compound  space group  system  theory  result
HfBeSi  P63/mmc  -  r2SCAN+rVV10  formation energy -0.70 eV per atom
CuZn₃InS₅ (copper zinc indium sulfide)  P1  -  r2SCAN+rVV10 with independent particles and HSE06's gap  spread of the onset of absorption between polarisations 0.11 eV; electronic permittivity by independent particles 5.77; limiting solar efficiency of a film 500 nm thick 16.0 %; absorption coefficient at 589 nm 0.00 per μm
RbPO₃  P2₁/c  -  r2SCAN+rVV10  density 3.40 g/cm³; energy above competing phases -83 meV/atom; cohesive energy 5.05 eV/atom
YCoSn intermetallic  Pnma  -  r2SCAN  bulk modulus 78 GPa
Rh₂TaGa intermetallic  I4/mmm  (101)-oriented surface  r2SCAN  surface energy 2.39 J/m²
xenotime-type ScAsO₄  -  -  r2SCAN0  net magnetic moment 0.00 μB per atom
CoAl5  I4/mcm  -  anisotropic Eliashberg theory in r2SCAN  superconducting temperature by anisotropic Eliashberg theory in r2SCAN, with any correction for spin-orbit coupling 0.0 K
YTiO3F  C2/m  (11-1) surface  r2SCAN  surface energy 0.82 J/m²